First-principles data

Task: estimate the DFT (r2SCAN) result for Ta$_{3}$Cr in P4/mmm (on the lattice of Ta3W).
Answer: spin polarization ratio near the Fermi energy -36.00 % and highest spin magnetic moment among all atomic sites 2.110 μ_B

Task: estimate the EAM (force field) result for Ta10MoW in C2/m (+1.5% biaxial strain in the (001) plane).
Answer: lowest zone-center optical phonon frequency (negative if imaginary) 72.28 cm⁻¹

Task: estimate the HSEsol result for Y3AuAl3Si2 in P-62m.
Answer: mean atomic volume 19.3 Å3/atom

Task: estimate the DFT (r2SCAN) result for SrB$_{2}$PtO$_{6}$ in R-3 (+2% biaxial strain in the (11-20) plane).
Answer: strain energy 5.688 meV per atom and average in-plane stress (tensile positive) 3.901 GPa